Crystal; Symmetry; Functional; Remark; Result
marcasite-type CuSe₂(010)/cubic ZnS(100) junction; -; r2SCAN+rVV10; this method failed a lab check: work of separation; work of separation (WoS) 0.407 J/m^2
Ga₀.₈₇₅Al₀.₁₂₅As–In₀.₁₂₅Ga₀.₈₇₅As₀.₆₈₇₅Sb₀.₃₁₂₅ heterointerface, coherently strained to (001)-oriented GaAs; -; HSE06 + SOC; -; "ΔEc (second layer relative to the first layer) -0.101 eV; ΔEv (first layer relative to the second layer) -0.593 eV; calculated Eg(first layer) 1.44 eV; calculated Eg(second layer) 0.745 eV"
NaSi₂N₃; No. 169; GW (G₀W₀@r2SCAN); -; calculated Eg 5.61 eV
In0.125Ga0.875As/In0.5625Al0.125Ga0.3125P on In0.125Ga0.875As(001); -; HSE06 + SOC; -; "ΔEc (second layer relative to the first layer) 0.367 eV; ΔEv (first layer relative to the second layer) 0.535 eV; calculated Eg(first layer) 1.05 eV; calculated Eg(second layer) 1.95 eV"
hexagonal Ti(0001)/zinc-blende AlSb(111)B junction; -; r2SCAN+rVV10; -; "smallest cross-interface atomic separation 2.71 Å; dipole potential step across the interface -0.657 eV"
Fm-3m ZrN(100) on P42/mnm MoO2(001), fit 3; -; r2SCAN+rVV10; -; "work of separation (WoS) 2.15 J/m^2; smallest cross-interface atomic separation 1.98 Å; work function difference (film minus the substrate) -2.11 eV"
Al₀.₈₁₂₅Ga₀.₁₈₇₅As₀.₃₁₂₅P₀.₆₈₇₅–ZnSe heterointerface, coherently strained to (110)-oriented GaAs₀.₆₈₇₅P₀.₃₁₂₅; -; HSE06 + SOC; -; "ΔEv (first layer relative to the second layer) 0.270 eV; calculated Eg(first layer) 2.05 eV; calculated Eg(second layer) 2.34 eV"
monoclinic Ir₄Si₅(100)/rhombohedral RbSmO₂(0001) interface; -; r2SCAN+rVV10 with HSE06 band edges; "this method failed a lab check: a barrier's change between two metals on one substrate; 4f levels left out"; "Schottky barrier to the conduction band 4.19 eV; Schottky barrier to the valence band 0.690 eV"
Mo(110)/Hf-terminated SrHfO₃(101) interface; -; r2SCAN+rVV10; -; interface spacing 1.82 Å
β-PbF₂(110)/cubic GaAs(110) junction; -; r2SCAN+rVV10; -; "work of separation (WoS) 0.854 J/m^2; smallest cross-interface atomic separation 1.91 Å; dipole potential step across the interface -1.43 eV"
ZrS2 on SiH; -; r2SCAN+rVV10 with HSE06 band edges; unreliable, as it has next to no gap; ΔEc (top layer relative to the bottom layer) -2.39 eV
trigonal PtS₂(0001)/rhombohedral Al₂O₃(0001) junction; -; r2SCAN+rVV10; -; "work of separation (WoS) 0.493 J/m^2; smallest cross-interface atomic separation 2.56 Å; dipole potential step across the interface -0.345 eV"